First-principles data

When the (11-20) surface plane of rhombohedral Zn4S3Te (R3m, #160) (5.9 Å thick film) is calculated with MACE-MPA-0 (machine-learned potential), the surface energy γ is 0.31 J m-2.

When orthorhombic strontium scandate (Cmcm, #63) is calculated with r²SCAN, the a-axis length is 3.179 Å, the b-axis length is 10.45 Å and the c lattice constant is 10.60 Å.

We ran HISS on neutral Pd_Pt in hexagonal Pt2Pd7 (P-62m, #189) (27-site supercell) and found that its DOS within ~0.4 eV of E_F is 1.117 states/eV per atom.

When hexagonal TiVInC (P6_3mc, #186) is calculated with MACE-MPA-0 (machine-learned potential) (remark: without LO-TO splitting), the top zone-centre optical mode is 534 cm⁻¹.